An O atom (bonded to 2 Ga and 1 Zn; 2.77 Å from the defect) at interstitial H (charge -1; as H on metal; nearest metals In at 1.7 Å, Zn at 2.8 Å, In at 3.1 Å, Ga at 3.2 Å and Ga at 3.2 Å) in amorphous In-Ga-Zn oxide (In:Ga:Zn = 3:2:1) was studied in HSE06 on r2SCAN geometries (remark: such values missed their lab check; a learned potential made the glass; usually not the lowest form at this charge), where its quadrupole coupling C_Q of ¹⁷O equals 4.34 MHz.